[r2SCAN+rVV10] MgO with a hydroxylated (111) face carrying bridging OH at an areal density of 13.1 nm⁻², Ti atom (in Cl3Ti; bonded to 3 Cl, and to 3 O of the surface) of the adsorbed product of the step O-H* + TiCl4 → O-TiCl3* + HCl, coverage 1.09 per nm² (remark: the product may have lower forms): minimum Ti–Cl bond length = 2.29 angstrom, largest bonded Ti–Cl distance = 2.46 angstrom, shortest Ti–O bond length to the surface = 1.77 angstrom, Ti-O bond length to surface (max) = 2.18 angstrom, z − z(top heavy atom of the adsorbate-free surface) = 1.4 angstrom